hydroxylated α-cristobalite SiO2(101) with 4.9 single silanols per nm², reaction O-H* + Sb(OEt)3 → O-Sb(OEt)2* + EtOH (first ligand exchange), 1.63 nm² cell
functional: transition-state theory on ωB97M-V//r²SCAN+rVV10
remark: r2SCAN+rVV10 missed its lab check on barriers; a lower path may exist
log₁₀ of the first-order rate constant for reaction from the adsorbed state, in s⁻¹, at 100 °C: 4.7
log₁₀ of the first-order rate constant for reaction from the adsorbed state, in s⁻¹, at 200 °C: 6.4
log₁₀ of the first-order rate constant for reaction from the adsorbed state, in s⁻¹, at 300 °C: 7.4
log₁₀ of the first-order rate constant for reaction from the adsorbed state, in s⁻¹, at 400 °C: 8.2

an isolated pair of neutral V and Y atoms, lowest electronic state found, relative to the separate atoms
functional: scalar-relativistic ωB97M-V
remark: not checked against measurements
interaction energy ΔE_int at 1.2 Å: 45.63 eV
interaction energy ΔE_int at 1.3 Å: 28.23 eV
interaction energy ΔE_int at 1.4 Å: 17.10 eV
interaction energy ΔE_int at 1.5 Å: 10.03 eV
interaction energy ΔE_int at 1.6 Å: 5.674 eV
interaction energy ΔE_int at 1.8 Å: 1.563 eV

isolated neutral C–Zr atom pair, lowest electronic state found, classical scattering by the repulsive part of the potential, by centre-of-mass energy
functional: scalar-relativistic LDA
remark: not checked against measurements
diffusion cross-section Q⁽¹⁾ at E = 100 eV: 2.42 Å²
diffusion cross-section Q⁽¹⁾ at E = 300 eV: 1.44 Å²
diffusion cross-section Q⁽¹⁾ at E = 1000 eV: 0.665 Å²
diffusion cross-section Q⁽¹⁾ at E = 3000 eV: 0.289 Å²

acid hydrolysis of the Si–N bond of SiF2-NH in the SiF2NH(SiH2NH)2 ring (silicon nitride cluster model) with H3O⁺ in aqueous solution, 3 further explicit waters, etchant at 1 mol/L, associative path
functional: ωB97M-V/C-PCM//B3LYP-D4
remark: this method missed its lab check; ωB97M-V's Si-N barriers are far below those from measured etch rates
free energy of activation ΔG_act (25 °C, max. rise from reactants or any prior minimum): 62.0 kJ mol⁻¹
log10 of the reaction rate per bond in 1/s from the Eyring equation at 25 °C with 1 M etchant: 1.9

Mo-site Hf in free-standing 2H-MoTe2 single layer
functional: rev-vdW-DF2
remark: such values missed their lab check
(-/2-) charge transition level above the VBM: 1.06 eV
(-/2-) charge transition level below the CBM: 0.05 eV
absolute (-1/-2) transition level (vacuum level = 0): -4.02 eV

a-HfO2 with an OH site density of 6.7 sites/nm², reaction O-H* + Hf(OtBu)4 → O-Hf(OtBu)3* + tBuOH (Hf(OtBu)4 = tetrakis(tert-butoxo)hafnium) at a full inhibitor layer of bis(dimethylamino)dimethylsilane (bound by SiMe2(NMe2)2 + H* → SiC4H12N* + C2H7N; 1.7 per nm²), less one molecule per cell,, 1.19 nm² cell
functional: HSE06-D3(BJ)//r²SCAN+rVV10
remark: not checked against measurements; crowded by its periodic images; one patch of a glass that a learned potential made
ETS − EIS, with the adsorbed state as initial state (IS): 0.52 eV

La_i in amorphous ZrO2, Fermi level at mid-gap
functional: r²SCAN+rVV10 on r²SCAN geometries
remark: not checked against measurements; a learned potential made the glass
energetically favored charge state: 3 e

boron carbide (B13C2), r2SCAN structure
functional: DFT-PBEsol
specific Sharvin conductance, (0001) plane: 0.496 ×10¹⁵ S/m²
specific Sharvin conductance, (10-10) plane: 0.345 ×10¹⁵ S/m²
specific Sharvin conductance, (11-20) plane: 0.343 ×10¹⁵ S/m²
specific Sharvin conductance, (10-11) plane: 0.360 ×10¹⁵ S/m²

gas-phase dissociation AlH2(NEtMe2) → AlH(NEtMe2) + H
functional: ωB97M-V//ωB97X-D3(BJ)
remark: not checked against measurements
bond dissociation energy D_0: 2.35 eV

one K atom on a substrate-free 1H-MoSe2 single layer with an isolated Se vacancy in the upper atomic plane of Se, where it lands from above
functional: r²SCAN+rVV10
Bader charge of K: 0.87 e
site-projected moment of K (Hirshfeld scheme): 0.01 μB
total magnetization: 1 μB
minimum K–Se separation: 3.49 Å
minimum K–Mo separation: 3.74 Å

indiffusion of atomic carbon at the aluminum/rhodium-terminated RhAl(110) surface, 1.3 C atoms/nm², from its most stable site on the surface to that up to 2.15 Å deep
functional: RPBE on rescaled rev-vdW-DF2 geometries
remark: not checked against measurements; a lower route may have been missed
overall energy barrier without zero-point correction: 1.16 eV

bare Ru(0001), C atom (in CH3; bonded to 3 H, and to 2 Ru of the surface) of the adsorbed product of the step AlMe3 → AlMe2* + Me*, coverage 0.99 per nm²
functional: PBEsol ΔSCF on r²SCAN+rVV10 geometries
remark: not checked against measurements; the product may have lower forms
shift in C 1s binding energy from that of C bonded to 3 H and Al in gaseous trimethylaluminum (TMA), after adding the surface's pre-adsorption work function: -0.36 eV